Mo(CH3)Cl4 + H → MoCl4 + CH4 reaction with all species adsorbed on Mo(321)
functional: RPBE//rev-vdW-DF2
remark: the barrier may be far too high, as the path may not begin at the reactant's lowest pose
barrier height from the separately adsorbed reactants: 1.50 eV

trimolybdenum silicide (space group Pm-3n), F bound to the Mo vacancy, F coordination: 3 Mo + 3 Si
functional: DFT-r2SCAN
F LVM energy (lowest of 3 modes, fixed host): 29 meV
F vibrational energy ħω (middle of three modes, frozen host lattice): 31 meV
highest F vibrational frequency ħω in the rigid-lattice approximation: 44 meV

near-surface H migration away from the bulk at stepped Ir(211), 7 H* per cell, areal density 9.6 nm⁻², weakest-binding H emerging from its minimum-energy site ≤ 2.15 Å deep to its minimum-energy surface site, other H* staying adsorbed
functional: r2SCAN+rVV10 on rescaled rev-vdW-DF2 geometries
remark: not checked against measurements
overall energy barrier without zero-point correction: 0.02 eV

amorphous SiO2 with 4.1 OH per nm², reaction [C11H19O2]* + Ru(tmm)(CO)3 → [C11H19O2]Ru(tmm)(CO)2* + CO (Ru(tmm)(CO)3 = tricarbonyl(trimethylenemethane)ruthenium) at a full inhibitor layer of 2,2,6,6-tetramethyl-3,5-heptanedione (enol) (bound by Hthd + OH* → C11H19O2* + H2O; 1.4 per nm²), 1.45 nm² cell
functional: ωB97M-V//r2SCAN+rVV10
remark: not checked against measurements; an unconfirmed saddle; one patch of a glass that a learned potential made; the reference layer relaxed to a lower form; the slab has a lower form
energy of the transition state with respect to the separated reactants: 1.80 eV
reaction barrier from the adsorbed state: 2.39 eV

isolated Zr⁰–In⁰ atom pair, ΔE = E_pair − ΣE_atom, lowest electronic state identified
functional: scalar-relativistic r2SCAN
remark: not checked against measurements
interatomic potential at 0.7 Å: 974.6 eV
interatomic potential at 0.8 Å: 579.0 eV
interatomic potential at 0.9 Å: 353.7 eV
interatomic potential at 1 Å: 224.8 eV

an isolated pair of neutral Be and Kr atoms, lowest electronic state found, relative to the separate atoms
functional: scalar-relativistic MP2
remark: not checked against measurements
interatomic potential at 0.8 Å: 89.48 eV
interatomic potential at 0.9 Å: 60.89 eV
interatomic potential at 1 Å: 41.42 eV
interatomic potential at 1.1 Å: 28.08 eV
interatomic potential at 1.2 Å: 19.04 eV
interatomic potential at 1.3 Å: 13.00 eV

NiI on Ni-terminated δ-Ni2Si(100), indexed with b < a < c
functional: optB88-vdW//rev-vdW-DF2
remark: the same calculation in rev-vdW-DF2 missed its lab check
formation energy with Ni(s), HI(g) and H2(g) as reference states: -2.12 eV

cubic BAs (space group F-43m), vacancy of B next to interstitial H, in its lowest form at each charge
functional: DFT-r2SCAN
remark: not checked against measurements
V_rel (q = 0): 3.5 Å^3
slope of the defect formation energy versus biaxial strain in the (001) plane (tensile positive) for charge state 0: -47 meV/%
strain sensitivity of the defect formation energy under [110] uniaxial tensile stress, signed minimum over orientations (q = 0): -49 meV/%
maximum ∂E_form/∂ε over orientations, uniaxial tension along [110] with lateral relaxation, charge state 0: 2 meV/%

Al3Y (space group P6_3/mmc), Y vacancy (V_Y)
functional: DFT-PBEsol
remark: the same calculation in r2SCAN missed its lab check on diffusion in compounds; a lower path may exist
Em in the basal plane: 3.42 eV
activation energy for diffusion in the basal plane (formation + migration), stoichiometric crystal at 300 °C: 5.32 eV
diffusion barrier within the basal plane with the lowest metastable state along the pathway as the energy zero: 2.25 eV
Em along c: 3.42 eV
defect formation energy plus migration barrier along the c axis, stoichiometric crystal at 300 °C: 5.32 eV
c-direction migration barrier Em (reference: lowest metastable intermediate on the path): 2.25 eV

clean W(110), surface W atom (bonded to H and 10 W; level with the adsorbate-free surface's top heavy atom; one of 2 alike) beside reacted trisilylamine (split into H8NSi3 (on W) and H (on W)), 0.88 nm⁻² coverage
functional: PBEsol ΔSCF on r2SCAN+rVV10 geometries
remark: its lab check passed, but had no case like this; other products may be lower
BE(W 4f7/2) relative to the Fermi edge with single-line experimental calibration: 31.22 eV
EB(W 4f7/2) − EB(substrate W 4f7/2): -0.17 eV

aqueous cleavage of the Al-N bond of [Al(OH)3-NH2]⁻ (a cluster model of AlN in an alkali) by HF with H3O⁺, 3 additional explicit water molecules, 1 M preassociated etchant, incoming ligand binds to the metal first
functional: r2SCAN-D4/SMD//B3LYP-D4
remark: this method missed its lab check; the metal has fewer neighbors than in many solids, so may react far more easily than its film; the metal may hold too few waters; ωB97M-V's barriers on metals are below measured ones
Gibbs free energy barrier at 25 °C (largest rise from the reactants or any preceding minimum): 28.4 kJ/mol
log10 of the per-bond transition state theory rate in s⁻¹ at 25 °C with 1 M preformed etchant complex: 7.8

Ti(CH3CH(CH2)CH3)I3* → TiI3* + CH3CH(CH2)CH3* on the Al-terminated Al3Ti(110) surface
functional: r2SCAN+rVV10//rev-vdW-DF2
remark: the same calculation in rev-vdW-DF2 missed its lab check; may include the slab's own magnetism; the program warned about an electronic state
reaction barrier measured from the adsorbed reactant: 0.42 eV

a-InGaZnO4 (low density, 5.53 g/cc), O atom (neighbours Ga at 1.84 Å (which has 4 O), Zn at 2.05 Å (4 O), Zn at 2.14 Å (4 O), Zn at 2.21 Å (5 O)), non-defective cell, melt-quench realization 5
functional: r2SCAN ΔSCF
remark: not checked against measurements; a learned potential made the glass
ΔBE(O 1s) relative to the O mean in the defect-free film: -0.05 eV

intact O2 molecule in the interstitial space of amorphous In–Ga–Zn oxide (In/Ga/Zn = 1/3/2), 0 charge state, spin-triplet O2 molecule, neither O coordinated to a metal
functional: DFT-r2SCAN
remark: a learned potential made the glass
bond distance R_O–O: 1.220 angstrom
highest harmonic vibrational frequency of the defect atoms (host fixed): 1460 cm⁻¹
average partial charge of that oxygen from Bader analysis: -0.10 e

amorphous mixed oxide of indium, gallium and zinc in the atomic proportions 1:3:6, O atom (bonded to 2 In, 1 Ga and 1 Zn; 2.98 Å from the defect) at an O vacancy (charge 0; the missing O was bonded to 1 In, 2 Ga and 1 Zn; nearest metals Ga at 1.7 Å, Ga at 1.7 Å, Zn at 1.8 Å, In at 2.7 Å and Ga at 3.2 Å)
functional: DFT-r2SCAN
remark: not checked against measurements; a learned potential made the glass; with the core hole its sign may differ
initial-state contribution to the O 1s binding energy shift from the average over O atoms in the defect-free film: 0.62 eV
change in the atom's initial-state O 1s binding energy on introducing the defect: -0.03 eV

an isolated pair of neutral N and Lu atoms, lowest electronic state found, relative to the separate atoms
functional: scalar-relativistic Hartree-Fock
remark: not checked against measurements
interatomic potential at 0.5 Å: 743.1 eV
interatomic potential at 0.6 Å: 411.2 eV
interatomic potential at 0.7 Å: 232.8 eV
interatomic potential at 0.8 Å: 132.4 eV
interatomic potential at 0.9 Å: 76.03 eV
interatomic potential at 1 Å: 44.00 eV

gaseous Ru(EtCp)Et(CO), name: carbonyl(ethyl)(ethylcyclopentadienyl)ruthenium
functional: ωB97X-D3(BJ)
ZPE: 5.872 eV

an isolated pair of neutral Ba and La atoms, lowest electronic state found, relative to the separate atoms
functional: scalar-relativistic CCSD(T)
remark: not checked against measurements
interatomic potential at 1.5 Å: 65.65 eV
interatomic potential at 1.6 Å: 46.23 eV
interatomic potential at 1.8 Å: 22.81 eV
interatomic potential at 2 Å: 10.90 eV
interatomic potential at 2.2 Å: 4.933 eV
interatomic potential at 2.4 Å: 1.946 eV

amorphous mixed oxide of indium, gallium and zinc in the atomic proportions 1:2:1, Ga atom (bonded to 4 O at 1.83 to 1.91 Å) (the lower in coupling of 2 such), non-defective cell, melt-quench realization 3
functional: DFT-r2SCAN
remark: such values missed their lab check; a learned potential made the glass
C_Q (e²qQ/h) of ⁷¹Ga: 19.1 MHz
EFG asymmetry parameter η: 0.20

near-interface In vacancy with H incorporated in an amorphous Al2O3/bixbyite In2O3(001) stack, 3.7 Å deep in bixbyite-phase In2O3, relative to interface 1
functional: DFT-r2SCAN
remark: one site in one model; not checked against measurements
binding energy (positive if bound) relative to interstitial H 7.3 Å into the bixbyite In2O3 (Fermi level at the VBM of bixbyite In2O3): 1.19 eV
binding energy (positive if bound) relative to interstitial H 7.3 Å into the bixbyite In2O3 (Fermi level at mid-gap of bixbyite In2O3): 1.79 eV
binding energy (positive if bound) relative to interstitial H 7.3 Å into the bixbyite In2O3 (Fermi level at the CBM of bixbyite In2O3): 2.41 eV

AlCl3 adsorbed on hydroxylated α-Al2O3(0001), with 5.1 terminal OH and 5.1 bridging OH per nm², molecular adsorption, coverage 0.73 nm⁻²
functional: r2SCAN+rVV10
remark: not checked against measurements; a bond of the surface opens
adsorption energy with respect to 1/2 Al2Cl6(g): -1.94 eV

single Sb atom adsorbed on monolayer WSe2, no reaction with the surface
functional: DFT-PBEsol
remark: the same calculation in r2SCAN+rVV10 missed its lab check
Eb = E_slab + E_atom − E_slab+atom: 0.24 eV

non-crystalline TiO2 with 4.1 surface OH groups per square nanometer, reaction O-H* + MoO2Cl2 → O-MoO2Cl* + HCl at a full inhibitor layer of ethanol (bound by EtOH + OH* → C2H5O* + H2O; 4.1 per nm²), less one molecule per cell,, 1.46 nm² slab cell, gas phase at 10 Pa
functional: transition-state theory on ωB97M-V//r2SCAN+rVV10
remark: not checked against measurements; from a constrained structure, not a true saddle; one patch of a glass that a learned potential made; the products lie above the transition state; with estimated vibrations
common logarithm of the net per-site reaction rate in s⁻¹ at 250 °C, competition from other reactions ignored: -0.2
common logarithm of the net per-site reaction rate in s⁻¹ at 400 °C, competition from other reactions ignored: 0.3
common logarithm of the net per-site reaction rate in s⁻¹ at 550 °C, competition from other reactions ignored: 0.4

F-43m InAs host with tellurium incorporated at 3.12% of the arsenic lattice positions (5.6×10²⁰ cm⁻³), periodically arranged neutral impurities, cell dimensions from r2SCAN+rVV10 for the undoped crystal, no spin-orbit interaction
functional: LAK on r2SCAN geometries
remark: the same calculation in HSE06 missed its lab check
Burstein–Moss shift of the undoped host at the same electron concentration in the rigid-band approximation: 1.291 eV
optical effective mass of the undoped host in the rigid-band approximation at the same electron concentration: 0.251 m_0
rigid-band unscreened plasma energy of the pristine host at equal electron density: 1.75 eV

gas-phase dissociative ionization e⁻ + Se(SiMe3)F → SeF⁺ + SiMe3 + 2 e⁻
functional: CCSD(T)//ωB97X-D3(BJ)
remark: not checked against measurements
thermochemical onset at 0 K: 13.12 eV

gas-phase reaction BMe3 + H2S → BMe2(SH) + CH4
functional: CCSD(T)//PBE0-D3(BJ)
remark: not checked against measurements; the barrier from the reactants' complex may be much higher
Δ‡H (one step, 298 K, from separated reactants): 92.6 kJ/mol

hydrogenated amorphous silicon carbon nitride (SiCN:H) with 21 at.% H (model composition Si46N32C26H28), one N2 molecule, at one cell's bottleneck, in a ring of 8 Si, 4 C and 4 N atoms, centred 1.53 Å from the nearest atom of the undisturbed glass, closest contact N to H 1.92 Å, at the transition state
functional: r2SCAN+rVV10
remark: the glass is a bond-switching model; for the intact gas, which may also react with the glass
sum of the net Bader charges of the molecule's atoms: -0.13 e
molecular bond length d: 1.118 angstrom
maximum displacement d_max of any glass atom: 0.51 angstrom
host strain energy: 0.66 eV

zinc blende Ge0.5Si0.5 (space group F-43m), Zr substituting for Ge (Zr_Ge), ordered structure, neutral charge state, off-center Zr, defect concentration 1×10²⁰ cm⁻³
functional: HSE06 (partly with r2SCAN force constants) + T-matrix and Boltzmann transport
remark: the same calculation in r2SCAN missed its lab check; from a small supercell, whose images affect the defect strongly; the real, disordered material conducts heat much less well
mean inverse phonon lifetime at 0.5 THz from defect-induced force-constant changes alone: 0.042 ns⁻¹
mean inverse phonon lifetime at 1 THz from defect-induced force-constant changes alone: 0.73 ns⁻¹
mean inverse phonon lifetime at 1.5 THz from defect-induced force-constant changes alone: 4.7 ns⁻¹
mean inverse phonon lifetime at 2 THz from defect-induced force-constant changes alone: 27 ns⁻¹
mean inverse phonon lifetime at 3 THz from defect-induced force-constant changes alone: 110 ns⁻¹
mean inverse phonon lifetime at 4 THz from defect-induced force-constant changes alone: 72 ns⁻¹

splitting of chemisorbed CH3CHCH into adsorbed CH2CHCH and a hydrogen adatom on Si-terminated C54-type TiSi2(111)
functional: r2SCAN+rVV10//rev-vdW-DF2
remark: the same calculation in rev-vdW-DF2 missed its lab check
reaction barrier measured from the adsorbed reactant: 1.33 eV

otherwise H-passivated Si(001)-(2×1) surface, band of the Ge-H stretch of GeH bonded to three Si (one mode per cell) at the reacting site before the step I* + H* → HI(g) (at facing atoms of two dimer rows (Si-I and Ge-H)), cell covering 2.4 square nanometres
functional: rev-vdW-DF2
average interatomic distance in the bonds that stretch: 1.551 angstrom

BaCu (space group P6_3/mmc), r2SCAN-relaxed structure
functional: LAK
remark: without dispersion, so weakly bound layers or chains may lie too far apart
Fermi velocity averaged over the Fermi surface: 4.86 ×10⁵ m/s

sublimation of ZnCl2, layered, space group P42/nmc, Z = 2 per primitive cell
functional: rev-vdW-DF2
remark: this method missed its lab check on differences between like compounds; probably too high, as the crystal has no thermal expansion or disorder
ΔS_subl (T = 298 K, P = 1 bar): 165 J/(mol K)